HSE06 run on C22H20N4O6 (P-1, #2) finished: theoretical least direct gap = 3.42 eV, theoretical band gap with spin-orbit coupling = 3.30 eV